First-principles data

| Formula | Space group | Case | Functional | Result |
|---|---|---|---|---|
| Ca2SnSe2S | Imm2 | +1.5% biaxial strain in the (001) plane | GGA-PBEsol | strain energy per atom 3.651 meV/atom; mean biaxial stress (tension positive) 1.526 GPa |
| ordered Ga0.5Al0.5BN2 | No. 160 | +2% (0001) biaxial strain | r²SCAN | strain energy per atom 11.04 meV/atom; mean biaxial stress (tension positive) 10.61 GPa |
| antiperovskite Sr3SnO | Pm-3m | +0.8% uniaxial strain along [001] | AM05 | strain energy per atom 0.407 meV/atom; uniaxial stress (tension positive) 0.640 GPa |
| Si3Ge2Sn | I-4m2 | -1.2% uniaxial strain along [001] | LDA | strain energy per atom 0.986 meV/atom; uniaxial stress (tension positive) -1.108 GPa |